When C₁₀H₈Cl₂Fe (No. 15) is calculated with r2SCAN+rVV10, the energy above hull is 284 meV/atom, the cohesive energy is 4.92 eV/atom and the density is 1.94 g/cm³.
When La₆FeAs₂ (No. 189) is calculated with r2SCAN+rVV10, the resistivity times mean free path along worst axis is 36.2 ×10⁻¹⁶ Ω m².